Calculated properties

| compound | system | theory | remark | result |
|---|---|---|---|---|
| gaseous MgFCl | name: chlorofluoromagnesium | binary-encounter-Bethe (BEB) theory on Hartree-Fock orbitals with an ωB97M-V threshold | this method missed its lab check | total electron-impact ionization cross section at the peak 6.44 Å² |
| gaseous MgCpH | name: (cyclopentadienyl)hydridomagnesium | binary-encounter-Bethe (BEB) theory on G0W0 levels//ωB97X-D3(BJ) | this method missed its lab check | total electron-impact ionization cross section at the peak 15.0 Å² |
| gaseous Nb(CF3)Cl4 | name: tetrachloro(trifluoromethyl)niobium | binary-encounter-Bethe (BEB) theory on Hartree-Fock orbitals with an ωB97M-V threshold | not checked against measurements | total electron-impact ionization cross section at the peak 18.6 Å²; electron ionization (EI) cross-section peak energy 86 eV |
| gaseous PMe2(NHMe) | name: dimethyl(methylamino)phosphine | binary-encounter-Bethe (BEB) theory on G0W0 levels//ωB97X-D3(BJ) | this method missed its lab check | total electron-impact ionization cross section at the peak 16.2 Å² |
| gaseous LuCl2 | name: lutetium dichloride | binary-encounter-Bethe (BEB) theory on G0W0 levels//ωB97X-D3(BJ) | not checked against measurements | total electron-impact ionization cross section at the peak 11.6 Å²; electron ionization (EI) cross-section peak energy 70 eV |
| gaseous FeCl2(CO)4 | name: tetracarbonyldichloroiron | binary-encounter-Bethe (BEB) theory on G0W0 levels//ωB97X-D3(BJ) | not checked against measurements | total electron-impact ionization cross section at the peak 21.9 Å²; electron ionization (EI) cross-section peak energy 88 eV |
| gaseous SnH2Br2 | name: dibromodihydridotin | binary-encounter-Bethe (BEB) theory on G0W0 levels//ωB97X-D3(BJ) | this method missed its lab check | total electron-impact ionization cross section at the peak 13.4 Å² |
| gaseous Ga(tBu) | name: (tert-butyl)gallium | binary-encounter-Bethe (BEB) theory on G0W0 levels//ωB97X-D3(BJ) | this method missed its lab check | total electron-impact ionization cross section at the peak 15.9 Å² |